r2SCAN+rVV10 gives ZrSeS (P2/m) a theoretical density of 3.47 g/cm3, an energy above the lowest-energy combination of other phases of 69 meV per atom and a cohesion energy of 5.53 eV atom⁻¹.
the study of doping limits (r2SCAN+rVV10, against HSE06's band edges) gives CsLaTe2 (#166) an n-type dopability limit below the conduction-band minimum (CBM) of -0.97 eV.
DFT (r2SCAN) gives TmRhSi3 (#129) a theoretical density of 7.16 g/cm3, an energy above the lowest-energy combination of other phases of 161 meV per atom and a DOS at EF of 0.39 per eV per atom.
DFT (r2SCAN) predicts that ThFeH6 (#166) has a formation energy per atom of -0.32 eV atom⁻¹.